First-principles data

(001)-oriented BiClSe surface (space group Pnma, No. 62), thickness t = 11.2 Å by PBE+D4 → electron affinity (EA) 4.21 eV
(010)-oriented AlAs4GaIn2 surface (space group Cm, No. 8), thickness t = 6.3 Å by PBE → electron affinity (EA) 4.58 eV
monoclinic AlGaO3 (space group C2/m), (100) surface, 11.8 Å film by HSE06@PBE → electron affinity (EA) 3.44 eV
Al2PAs (space group P3m1), (11-20) surface, 6.0 Å film by r²SCAN → electron affinity (EA) 4.42 eV
(001)-oriented clinoenstatite-type GeMgO3 surface, thickness t = 10.2 Å by PW91 → electron affinity (EA) 3.57 eV
(10-10)-oriented h-MgO surface (space group P6_3/mmc, No. 194), thickness t = 12.2 Å by HSE06 → electron affinity (EA) 1.89 eV [experiment: MgO (Fm-3m): electron affinity = 0.85 eV]
(010)-oriented CdP2 surface (space group Pna2_1, No. 33), thickness t = 8.2 Å by PBE+D3(BJ) → electron affinity (EA) 4.17 eV
(11-20)-oriented Al4GaSb5 surface (space group R3m, No. 160), thickness t = 4.4 Å by LDA → electron affinity (EA) 3.74 eV
BN (space group Fmm2, No. 42), free-standing 2D crystal, 5 monolayers by LAK → electron affinity (EA) 1.63 eV [experiment: BN (cubic, F-43m): electron affinity = -0.3 eV]
O2W (space group P6_3/mmc, No. 194), free-standing 2D crystal, number of layers: 1 by PBE → electron affinity (EA) 5.10 eV
(11-20)-oriented layered hexagonal AlN surface, thickness t = 9.9 Å by RPBE → electron affinity (EA) 2.43 eV [experiment: AlN (phase not stated): electron affinity = 1.9 eV (clean surface, approximate)]
FeS2, (001) film, about 8 Å thick, with Te for the outermost S by LDA (remark: doubtful) → electron affinity (EA) 4.54 eV
(100)-oriented LaO8Si2Ta surface (space group I-4m2, No. 119), thickness t = 10.3 Å by PW91 → electron affinity (EA) 3.92 eV
(11-20)-oriented CIn2Te surface (space group R3m, No. 160), thickness t = 4.0 Å by PBE → electron affinity (EA) 3.98 eV
(11-20)-oriented Al3As2Sb surface (space group P3m1, No. 156), thickness t = 8.3 Å by PBEsol → electron affinity (EA) 4.25 eV
(11-20)-oriented Cd2IP surface (space group P3m1, No. 156), thickness t = 4.3 Å by PBEsol → electron affinity (EA) 3.42 eV
(11-20)-oriented AlGaPSb surface (space group R3m, No. 160), thickness t = 4.1 Å by LDA → electron affinity (EA) 3.98 eV
(010)-oriented GaN3Sc2 surface (space group Immm, No. 71), thickness t = 8.9 Å by revTPSS → electron affinity (EA) 3.00 eV
(0001)-oriented α-quartz GeO2 surface, thickness t = 7.7 Å by PBE → electron affinity (EA) 5.67 eV
(100)-oriented tetragonal O2Zr surface, thickness t = 9.0 Å by HSE06@PBE → electron affinity (EA) 1.38 eV [experiment: O2Zr (phase not stated): electron affinity = 2.5 eV]
(010)-oriented HfO4Zr surface (space group Pmmn, No. 59), thickness t = 5.4 Å by RPBE → electron affinity (EA) 2.12 eV
(11-20)-oriented AlGaP2 surface (space group R3m, No. 160), thickness t = 7.8 Å by LAK → electron affinity (EA) 4.05 eV
OPb, neutral V(O) in a sheet, 36 atoms/cell by HSE06 → electron affinity (EA) 1.80 eV
Br4CdMn, free-standing 2D crystal by WC → electron affinity (EA) 4.10 eV
(010)-oriented O4ScTa surface (space group C2/c, No. 15), thickness t = 16.2 Å by PBE → electron affinity (EA) 3.03 eV
ZrGeO4, (001) film, about 11 Å thick, with S for the outermost O by HSE06@PBE → electron affinity (EA) 4.36 eV
Mg3STe2 (space group P-3m1), (11-20) surface, 4.0 Å film by WC → electron affinity (EA) 3.53 eV
defect stannite ZnIn2Se4 (space group I-42m), (101) surface, 10.2 Å film by PBEsol → electron affinity (EA) 4.67 eV
(11-20)-oriented Hg3S2Te surface (space group P3m1, No. 156), thickness t = 8.5 Å by HSE06 → electron affinity (EA) 4.22 eV
(010)-oriented BaCuO3Sr surface (space group Imm2, No. 44), thickness t = 8.1 Å by PBEsol → electron affinity (EA) 2.74 eV
(100)-oriented monoclinic As2Te3 surface, thickness t = 7.0 Å by BLYP → electron affinity (EA) 3.79 eV
2H β-GaSe, free-standing 2D crystal, number of layers: 1 by HSE06@PBE → electron affinity (EA) 3.43 eV [experiment: GaSe (phase not stated): electron affinity = 3.35 eV]